Calculated properties

compound  symmetry  case  functional  remark  result
ZrSi2  Cmcm  dissolved Ru, rich limits set by the pure elements or spontaneous vacancies, ignoring other compounds  PBEsol on r²SCAN geometries  not checked against measurements  activation energy for interstitial diffusion at equilibrium under Zr-rich conditions, referenced to the most stable site 3.49 eV; activation energy for interstitial diffusion at equilibrium under Si-rich conditions, referenced to the most stable site 3.49 eV
molybdenum monophosphide  P-6m2  Ti dissolved, element-rich limits at μi = μi(pure element) or where a vacancy formation energy reaches zero, other compounds neglected  RPBE on r²SCAN geometries  not checked against measurements  activation energy for interstitial diffusion at equilibrium under Mo-rich conditions, referenced to the most stable site 6.97 eV; activation energy for interstitial diffusion at equilibrium under P-rich conditions, referenced to the most stable site 8.23 eV
ruthenium monosilicide  Pm-3m  Ge dissolved, element-rich limits at μi = μi(pure element) or where a vacancy formation energy reaches zero, other compounds neglected  DFT (r2SCAN)  not checked against measurements  activation energy for interstitial diffusion at equilibrium under Ru-rich conditions, referenced to the most stable site 7.79 eV; activation energy for interstitial diffusion at equilibrium under Si-rich conditions, referenced to the most stable site 7.52 eV